V$_3$SnC$_2$ (space group P6$_3$/mmc); HSE; theoretical electronic band gap: 0.00 eV
SrCa2Sb2 (space group P-3m1); r²SCAN; heat of formation: -1.26 eV per atom